First-principles data

Crystal; Symmetry; Case; Method; Result
CaSr3Pd; I4mm, no. 107; constrained to the BaSr3Pd lattice; r2SCAN; bulk modulus B0 12 GPa
CoNi5Si3; I-4m2, no. 119; -; PET-OMat-S (machine-learned potential); enthalpy of formation -0.40 eV per atom
TaAu2; Immm, no. 71; -; PBEsol; "polycrystalline transverse sound velocity 1.920 km/s; elastic Debye temperature θD 251.0 K"
C16H22O8; P-1, no. 2; -; DD-r2SCANH; calculated energy band gap 5.77 eV